Calculated properties

Formula, Symmetry, Theory, Result
Mg2FeNiF8, #71, SevenNet-l3i5 (machine-learned potential), G_VRH 38.98 GPa; Young's modulus (Voigt–Reuss–Hill average) 103.6 GPa; Γ-point frequency of the computational cell's topmost phonon branch 484.5 cm-1; ΔE_mix vs. Cmmm MgNiF4 and Cmmm MgFeF4 3.149 meV/atom
AlIn3N4, P-43m, PBEsol, G_VRH 64.55 GPa; Young's modulus (Voigt–Reuss–Hill average) 169.4 GPa; ΔE_mix vs. F-43m AlN and F-43m InN 32.66 meV/atom; Poisson's ratio (Hill) 0.312; Vickers hardness (empirical model) 9.747 GPa; longitudinal wave speed cL in a polycrystal 6.123 km s⁻¹